Calculated properties

Task: estimate the r²SCAN result for SnCd$_3$SSe$_3$ (space group R3m) (at p = 0.5 GPa).
Answer: relative volume variation -0.720 %

Q: What does r²SCAN give for GeSi5 (space group P3m1) (at 1.5 GPa)?
A: The relative volume variation is -1.541 %.

Q: What does r²SCAN give for Ca$_3$PbS$_4$ (space group P4/mmm) (at p = 6 GPa)?
A: The relative volume variation is -8.020 %.

Task: estimate the r²SCAN result for In$_2$Al$_3$N$_5$ (space group R3m) (at p = 20 GPa).
Answer: relative volume variation -9.045 %

Q: What does r2SCAN+D3(BJ) give for WMoS$_3$Se (space group P3m1) (at p = 4 GPa)?
A: The relative volume variation is -6.148 %.

Q: What does r²SCAN give for Al$_3$P$_2$As (space group P-4m2) (at p = 2 GPa)?
A: The relative volume variation is -2.196 %.

Q: What does r²SCAN give for MgZn$_3$O$_4$ (space group R-3m) (at p = 8 GPa)?
A: The relative volume variation is -3.882 %.

Task: estimate the r²SCAN result for FeCu$_4$S$_4$ (space group I-42m) (at p = 4.5 GPa).
Answer: relative volume variation -4.579 %